DFT results

scandium aluminum nitride (Sc5AlN6) (space group C2/m, No. 12), (100) surface, slab thickness = 13.4 Å; DFT-PBE; average nearest-neighbour interatomic distance: 2.161 angstrom; z_max − z_min of the slab's atomic positions: 11.02 angstrom; shortest interatomic distance: 2.102 angstrom
Ni3GeSi2 (space group Pmmn, No. 59), (001) surface, slab thickness = 9.5 Å; DFT-PBE; average nearest-neighbour interatomic distance: 2.322 angstrom; z_max − z_min of the slab's atomic positions: 7.753 angstrom; shortest interatomic distance: 2.264 angstrom
magnesium zinc oxide (Mg3ZnO4) (space group P4/mmm, No. 123), (110) surface, slab thickness = 8.5 Å; CHGNet 0.3.0 (machine-learned potential); surface energy: 0.73 J/m2
intermetallic Ni2Cu5 (space group R-3m, No. 166), (11-20) surface, slab thickness = 5.1 Å; DFT-PBE; work function: 4.43 eV